DFT results

Within HSE, interstitial Mn in diamond cubic Si (space group Fd-3m) (charge +2, spin 5/2, about Td symmetry, nucleus: Si with 4 Si at 2.35 to 2.43 Å and 1 Mn at 2.48 Å, 2.48 Å from the atom with the most spin, mean of 4 alike) (remark: the isotropic part lacks core polarization) is found to have an eigenvalue of A(²⁹Si) closest to zero of 2.85 MHz, a median-magnitude eigenvalue of A(²⁹Si) of 2.85 MHz and a ²⁹Si principal hyperfine coupling constant of largest magnitude of 5.80 MHz.

Within HSE, O on C's site next to a vacancy of Si in 4H-SiC (space group P63mc) (4H polytype, charge 0, spin 1, on the hexagonal site of C and the quasi-cubic site of Si, about Cs symmetry, nucleus: Si with 4 C at 1.82 to 1.90 Å, 1.82 Å from the atom with the most spin, mean of 2 alike, the lower in isotropic coupling's size of 2 such) (remark: the isotropic part lacks core polarization) is found to have an eigenvalue of A(²⁹Si) closest to zero of 11.6 MHz, a median-magnitude eigenvalue of A(²⁹Si) of 12.4 MHz and a ²⁹Si principal hyperfine coupling constant of largest magnitude of 13.1 MHz.

Within HSE, a nitrogen vacancy adjacent to interstitial hydrogen in β-N4Si3 (charge +1, spin 1/2, on the N site with 3 Si at a mean 1.73 Å, about Cs symmetry, nucleus: Si with 3 N at 1.71 to 1.73 Å, with the most spin) (remark: this charge is never the stable one; the isotropic part lacks core polarization) is found to have an eigenvalue of A(²⁹Si) closest to zero of -302 MHz, a median-magnitude eigenvalue of A(²⁹Si) of -302 MHz and a ²⁹Si principal hyperfine coupling constant of largest magnitude of -380 MHz.